LAK on r²SCAN geometries run on amorphous In-Zn mixed oxide with a molar In-to-Zn ratio of 1:1, Zn atom (bonded to 4 O at 1.97 to 2.02 Å), quenched, defect-free, sample ID 4 (remark: such values missed their lab check; a learned potential made the glass) finished: ⁶⁷Zn quadrupolar coupling constant C_Q = 32.6 MHz
r²SCAN with semicore states run on amorphous In-Ga-Zn-O (In:Ga:Zn = 5:1:3), Zn atom (bonded to 4 O at 1.93 to 2.04 Å) (the lower in coupling of 2 such), quenched, defect-free, sample ID 3 (remark: such values missed their lab check; a learned potential made the glass) finished: ⁶⁷Zn quadrupolar coupling constant C_Q = -13.3 MHz